First-principles data

| crystal | symmetry | case | method | calculated energy band gap [eV] |
|---|---|---|---|---|
| CrIr₂Rh (100) | No. 119 | 5.6-Å-thick slab | PBEsol+DMFT | 0.00 |
| MgZnGa2Al2O8 | Imm2 | - | evGW0@r2SCAN | 6.28 |
| CaRu₂C₂ (100) | No. 139 | 3.8-Å-thick slab | HISS+SOC | 0.00 |
| CeTeCl | - | (001) film, about 8 Å thick | DFT (PBEsol) | 0.00 |
| Ni₅GeAs₂ | No. 71 | - | PBEsol+DMFT | 0.00 |
| CaCr2O6 | C2/m | - | BLYP | 0.18 |
| Rb₂CdF₂Cl₂ (100) | No. 139 | 11.4-Å-thick slab | DFT (PBEsol) | 3.51 |
| Cd6S5Se | C222 | - | SG4 | 0.98 |
| La₃Y₂ | No. 166 | - | r2SCAN-L | 0.00 |
| Cd₃Zn₂Se₂Te₃ | No. 44 | - | HSE12s | 1.54 |
| Ir₈Cu (100) | No. 139 | 12.1-Å-thick slab | HSE06 hybrid DFT | 0.00 |
| Sr3CaGe2S8 | C2 | - | HSE06 hybrid DFT | 3.33 |
| Ba4GeTeBr2 | P2/m | - | HSE06 hybrid DFT | 0.56 |
| LaYS₃ (lanthanum yttrium sulfide) | No. 11 | (010) surface plane, 11.9-Å-thick slab | HISS | 2.72 |
| HMgOF | No. 31 | - | DD-r2SCANH | 9.95 |
| Hf2ZrTiN2 | Amm2 | - | HSE06 hybrid DFT | 0.00 |